When ZnNaAsS3 (space group P2_1/m) is calculated with r2SCAN+rVV10, the hole mass (along b) is 0.48 m_e, the hole mass (at 6° from the normal to the ab plane) is 1.5 m_e and the hole mass (at 6° from a) is 10 m_e.

We ran DFT (r2SCAN) on SrSbAsO6 (space group P312) and found that its hole mass (in the ab plane) is 8.5 m_e and its hole mass (along c) is 5.5 m_e.

We ran DFT (r2SCAN) on moskvinite-(Y) (YNa2KSi6O15) and found that its hole mass (along b) is 2.2 m_e and its hole mass (along a) is 2.4 m_e.

When FeGeF4 (space group C2/c) is calculated with r2SCAN+U+rVV10, the hole mass (at 3° from the normal to the bc plane) is 5.1 m_e.

When CdRbCl2F (space group P4/mmm) is calculated with r2SCAN+rVV10, the hole mass (in the ab plane) is 0.51 m_e and the hole mass (along c) is 25 m_e.

We ran r2SCAN+U on RuNiLaBaO6 (space group I-4) and found that its hole mass (in the ab plane) is 4.7 m_e and its hole mass (along c) is 3.0 m_e.

When SnRb2As2S6 (space group P-3) is calculated with r2SCAN+rVV10, the hole mass (in the ab plane) is 1.7 m_e and the hole mass (along c) is 40 m_e.

When RhSbS (space group Pca2_1) is calculated with DFT (r2SCAN), the hole mass (along b) is 0.43 m_e, the hole mass (along a) is 0.59 m_e and the hole mass (along c) is 0.79 m_e.